Simulation summary

Q: What does transition-state theory on optB88-vdW//r²SCAN+rVV10 give for WF6 adsorbed on a full inhibitor layer of bis(dimethylamino)dimethylsilane (bound by SiMe2(NMe2)2 + H* → SiC4H12N* + C2H7N; 1.8 per nm²) on a-Al2O3 (7.2 OH/nm²) (1.11 nm² cell) (remark: not checked against measurements; one patch of a glass that a learned potential made; the slab has a lower form; with estimated vibrations)?
A: The log10 of the rate coefficient for molecular desorption in s⁻¹ at 250 °C is 12.2 and the log10 of the rate coefficient for molecular desorption in s⁻¹ at 400 °C is 12.9.

Q: What does transition-state theory on r²SCAN+rVV10 give for Mo(C6H6)2 adsorbed on a full inhibitor layer of acetic acid (bound by AcOH → C2H3O2* + ½ H2; 7.4 per nm²) on bare W(110) (1.48 nm² cell) (remark: not checked against measurements; a structure isn't fully relaxed; with estimated vibrations)?
A: The log10 of the rate coefficient for molecular desorption in s⁻¹ at 150 °C is 12.4.